Simulation summary

| crystal | space group | theory | result |
|---|---|---|---|
| La3GdCu2O8 | P4mm | r2SCAN+U | mean Bader charge (La) 2.11 e; mean Bader charge (Gd) 2.14 e; mean Bader charge (Cu) 1.04 e; mean Bader charge (O) -1.32 e |
| Nd4V5Si4O22 | P-1, triclinic | r2SCAN+U | mean Bader charge (Nd) 2.28 e; mean Bader charge (V) 2.02 e; mean Bader charge (Si) 3.33 e; mean Bader charge (O) -1.48 e |
| Gd3NiSi2 | Pnma, orthorhombic | DFT-r2SCAN | mean Bader charge (Gd) 1.38 e; mean Bader charge (Ni) -0.93 e; mean Bader charge (Si) -1.61 e |
| VPd6Cu5 | Cmmm, orthorhombic | DFT-r2SCAN | mean Bader charge (V) 1.31 e; mean Bader charge (Pd) -0.38 e; mean Bader charge (Cu) 0.20 e |
| Na2Ni(SeO4)2·2H2O | P-1, triclinic | r2SCAN+U | mean Bader charge (Na) 0.90 e; mean Bader charge (Ni) 1.42 e; mean Bader charge (H) 0.64 e; mean Bader charge (Se) 2.96 e; mean Bader charge (O) -1.17 e |
| silver tellurate (Ag2TeO4) | C2/m, monoclinic | DFT-r2SCAN | mean Bader charge (Ag) 0.67 e; mean Bader charge (Te) 3.28 e; mean Bader charge (O) -1.15 e |
| V4C2P | Cmcm | DFT-r2SCAN | mean Bader charge (V) 1.26 e; mean Bader charge (C) -1.77 e; mean Bader charge (P) -1.51 e |
| K2Mg3GeAs4 | C222 | r2SCAN+rVV10 | mean Bader charge (K) 0.81 e; mean Bader charge (Mg) 1.59 e; mean Bader charge (Ge) 0.29 e; mean Bader charge (As) -1.67 e |
| KAg2YCl6 | R3 | r2SCAN+rVV10 | mean Bader charge (K) 0.86 e; mean Bader charge (Ag) 0.62 e; mean Bader charge (Y) 2.19 e; mean Bader charge (Cl) -0.72 e |
| Sc4Rh2Pt | R-3m, rhombohedral | DFT-r2SCAN | mean Bader charge (Sc) 1.52 e; mean Bader charge (Rh) -2.12 e; mean Bader charge (Pt) -1.85 e |
| Ni2VTe2Se | P21/m | r2SCAN+rVV10 | mean Bader charge (Ni) -0.05 e; mean Bader charge (V) 1.23 e; mean Bader charge (Te) -0.23 e; mean Bader charge (Se) -0.67 e |
| Sr2Au3In5 | Cmc21, orthorhombic | DFT-r2SCAN | mean Bader charge (Sr) 1.37 e; mean Bader charge (Au) -1.23 e; mean Bader charge (In) 0.19 e |